Computed values

Crystal & Symmetry & Functional & Elastic constant C46 [GPa] \\
\hline
Sr2InNbO6 & C2/m & r²SCAN & 2.7 \\